Task: estimate the rev-vdW-DF2//r2SCAN+rVV10 result for the reaction Zr* + CO(g) → Zr(CO)* at a top Zr atom (originally bonded to 6 F; already out on the surface, 6.4 Å from its lattice site) on F-terminated m-ZrO2(-111) (18.0 F nm⁻²) (with surface reconstruction, 1.33 nm² surface cell) (remark: not checked against measurements; a state may be metastable; the surface has many rebuilt forms, and lower ones may exist; the surface is metastable, as it has a lower form).
Answer: reaction energy of the ligand uptake step -0.42 eV

Task: estimate the r2SCAN+rVV10 result for the reaction AlH* + F* + SiH4(g) → AlH2* + SiH3F(g) at a top Al atom (originally bonded to 6 F) on 6-fold site of α-AlF3(01-12) (cell area 1.92 nm²) (remark: not checked against measurements).
Answer: reaction energy of the ligand uptake step 1.20 eV

Task: estimate the ωB97M-V//r2SCAN+rVV10 result for the reaction Ba* + F* + Ga(NMe2)3(g) → Ba(NMe2)* + GaF(NMe2)2(g) at a top Ba atom (originally bonded to 7 F) on BaF2 (111) surface (cell area 1.48 nm²) (remark: not checked against measurements).
Answer: reaction energy of the ligand uptake step 1.52 eV

Task: estimate the RPBE//r2SCAN+rVV10 result for the reaction La(CF3COO)* + F* + CF3COOH(g) → La(CF3COO)2* + HF(g) at a top La atom (originally bonded to 9 F) on LaF3(0001) (1.33 nm² cell) (remark: not checked against measurements).
Answer: reaction energy of the ligand uptake step 0.40 eV

Q: What does r2SCAN+rVV10 give for the reaction HfBr3* + F* + SiBr4(g) → HfBr4* + SiFBr3(g) at a top Hf atom (originally bonded to 6 F) on amorphous HfOF2 (a-HfOF2) (cell area 1.39 nm²) (remark: not checked against measurements; a state may be metastable; one site of one small amorphous model)?
A: The reaction energy of the ligand uptake step is 0.12 eV.

Q: What does r2SCAN+rVV10 give for the reaction ZrH* + F* + SiH4(g) → ZrH2* + SiH3F(g) at a top Zr atom (originally bonded to 6 F) on β-ZrF4(-111) (1.80 nm² cell) (remark: not checked against measurements)?
A: The reaction energy of the ligand uptake step is 0.96 eV.

Q: What does HSE06-D3(BJ)//r2SCAN+rVV10 give for the reaction Sn(THF)* + THF(g) → Sn(THF)2* at a top Sn atom (originally bonded to 6 F) on SnF4(001) (1.65 nm² cell) (remark: not checked against measurements; a state may be metastable)?
A: The reaction energy of the ligand uptake step is -0.17 eV.

Q: What does r2SCAN+rVV10 give for the reaction Sn(C2H5)2* + F* + C2H6(g) → Sn(C2H5)3* + HF(g) at a top Sn atom (originally bonded to 5 O and 1 F) on fluorinated rutile SnO2(110), with 9.3 F per nm² (1.29 nm² cell) (remark: not checked against measurements; a state may be metastable; sensitive to the slab's thickness)?
A: The reaction energy of the ligand uptake step is 1.78 eV.

Q: What does RPBE//r2SCAN+rVV10 give for the reaction Cd* + NH3(g) → Cd(NH3)* at a top Cd atom (originally bonded to 7 F) on CdF2 (111) surface (cell area 1.50 nm²) (remark: not checked against measurements)?
A: The reaction energy of the ligand uptake step is -0.60 eV.

Q: What does ωB97M-V//r2SCAN+rVV10 give for the reaction Al(acnac)2* + F* + Hacnac(g) → Al(acnac)3* + HF(g) (acnac = 4-iminopent-2-en-2-olate) at a top Al atom (originally bonded to 3 O and 3 F) on α-Al2O3(0001) slab with a fluorinated surface holding 15.3 F per nm² (cell area 1.37 nm²) (remark: not checked against measurements; a state may be metastable; crowded by its periodic images)?
A: The reaction energy of the ligand uptake step is 0.83 eV.

Task: estimate the rev-vdW-DF2//r2SCAN+rVV10 result for the reaction In(OiPr)2* + F* + iPrOH(g) → In(OiPr)3* + HF(g) at a top In atom (originally bonded to 3 O and 3 F) on F-covered bixbyite In2O3(111) with 3.4 F atoms per nm² (cell area 1.78 nm²) (remark: not checked against measurements; a state may be metastable).
Answer: reaction energy of the ligand uptake step 0.22 eV

Task: estimate the rev-vdW-DF2//r2SCAN+rVV10 result for the reaction Ga(HCOO)* + Cl* + HCOOH(g) → Ga(HCOO)2* + HCl(g) at a top Ga atom (originally bonded to 3 N and 2 Cl) on GaN(0001) with Cl:Ga(top) = 3:4 (cell area 1.05 nm²) (remark: not checked against measurements; a state may be metastable; the polar slab has an unscreened field).
Answer: reaction energy of the ligand uptake step 3.06 eV

Task: estimate the r2SCAN+rVV10 result for the reaction Mn* + Cl* + Hacnac(g) → Mn(acnac)* + HCl(g) (acnac = 4-iminopent-2-en-2-olate) at a top Mn atom (originally bonded to 5 Cl) on MnCl2(10-14) (1.58 nm² cell) (remark: not checked against measurements).
Answer: reaction energy of the ligand uptake step 0.30 eV

Q: What does HSE06-D3(BJ)//r2SCAN+rVV10 give for the reaction Y* + F* + HBr(g) → YBr* + HF(g) at a top Y atom (originally bonded to 8 F) on YF3(010) (1.66 nm² cell) (remark: not checked against measurements)?
A: The reaction energy of the ligand uptake step is -0.09 eV.

Task: estimate the r2SCAN+rVV10 result for the reaction Zr* + F* + SiH4(g) → ZrH* + SiH3F(g) at a top Zr atom (originally bonded to 6 F) on amorphous ZrF4 (a-ZrF4) (cell area 1.39 nm²) (remark: not checked against measurements; one site of one small amorphous model).
Answer: reaction energy of the ligand uptake step 0.92 eV

Q: What does RPBE//r2SCAN+rVV10 give for the reaction Fe* + CH3COOH(g) → Fe(CH3COO)* + 0.5 H2(g) at the added Fe atom (originally bonded to 4 Fe) on adatom on Fe(110) (cell area 1.44 nm²) (remark: not checked against measurements; a state may be metastable)?
A: The reaction energy of the ligand uptake step is -0.92 eV.

Q: What does r2SCAN+rVV10 give for the reaction Ca(tfac)* + Htfac(g) → Ca(tfac)2* + H* (on O) (tfac = trifluoroacetylacetonate) at a top Ca atom (originally bonded to 5 O) on adsorbate-free CaO(100) (cell area 1.37 nm²) (remark: not checked against measurements)?
A: The reaction energy of the ligand uptake step is -2.53 eV.

Task: estimate the RPBE//r2SCAN+rVV10 result for the reaction CoCl2(py)* + pyridine(g) → CoCl2(py)2* (py = pyridine) at a top Co atom (originally bonded to 5 O) on adsorbate-free CoO(100) (cell area 1.42 nm²) (remark: not checked against measurements; a state may be metastable).
Answer: reaction energy of the ligand uptake step 0.43 eV

Q: What does RPBE//r2SCAN+rVV10 give for the reaction Ti(acnac)2* + Hacnac(g) → Ti(acnac)3* + H* (on O) (acnac = 4-iminopent-2-en-2-olate) at a top Ti atom (originally bonded to 5 O) on bare anatase TiO2(101) (cell area 1.55 nm²) (remark: not checked against measurements; a state may be metastable; crowded by its periodic images)?
A: The reaction energy of the ligand uptake step is 0.65 eV.

Task: estimate the r2SCAN+rVV10 result for the reaction Ga* + F* + H2O(g) → Ga(OH)* + HF(g) at a top Ga atom (originally bonded to 5 F) on GaF3(01-12) surface at its five-coordinated site (cell area 2.01 nm²) (remark: not checked against measurements).
Answer: reaction energy of the ligand uptake step -0.28 eV

Task: estimate the r2SCAN+rVV10 result for the reaction In* + NMe3(g) → In(NMe3)* at a top In atom (originally bonded to 6 F) on InF3 (01-12) surface (cell area 1.17 nm²) (remark: not checked against measurements; a state may be metastable).
Answer: reaction energy of the ligand uptake step -1.23 eV

Task: estimate the RPBE//r2SCAN+rVV10 result for the reaction Y* + Hdmae(g) → Y(dmae)* + H* (on O) (dmae = 2-dimethylaminoethoxide) at a top Y atom (originally bonded to 5 O) on clean Y2O3(111) slab with the bixbyite structure (cell area 1.94 nm²) (remark: not checked against measurements; a state may be metastable).
Answer: reaction energy of the ligand uptake step -1.54 eV

Task: estimate the RPBE//r2SCAN+rVV10 result for the reaction Pd* + Cl* + CF3COOH(g) → Pd(CF3COO)* + HCl(g) at a top Pd atom (originally bonded to 4 Cl) on α-PdCl2(110) (1.55 nm² cell) (remark: not checked against measurements).
Answer: reaction energy of the ligand uptake step 0.59 eV

Q: What does r2SCAN+rVV10 give for the reaction Cu* + Cl* + H2O(g) → Cu(OH)* + HCl(g) at a top Cu atom (originally bonded to 3 Cl) on CuCl(110) (1.60 nm² cell) (remark: not checked against measurements; the whole slab distorted, so it may not be the real surface)?
A: The reaction energy of the ligand uptake step is 0.89 eV.